Ni5PtCoFe (No. 123), [110] axis strained uniaxially by -1.2% | DFT-PBE | net moment 1.02 μB per atom